DFT results

optB86b-vdW run on AgCu₄Mg₃Zn (No. 42) finished: density of states within about 0.2 eV of the Fermi level = 0.286 states/eV per atom